Computed values

r2SCAN meta-GGA gives Y7Pd2Se2 (Imm2) a relative change in magnetic moment per unit volumetric strain, (dM/M)/(dV/V) of 0.46 and a bulk modulus of 64.2 GPa.
r2SCAN meta-GGA predicts that Gd5In3O (I4/mcm) has a relative change in magnetic moment per unit volumetric strain, (dM/M)/(dV/V) of 0.06 and a bulk modulus of 58.7 GPa.
r2SCAN meta-GGA predicts that Ta5Mo4Cr (P4/mmm) has a relative change in magnetic moment per unit volumetric strain, (dM/M)/(dV/V) of 9.60 and a bulk modulus of 218 GPa.
r2SCAN meta-GGA gives MgMnAu6 (C2/m) a relative change in magnetic moment per unit volumetric strain, (dM/M)/(dV/V) of 0.20 and a bulk modulus of 132 GPa.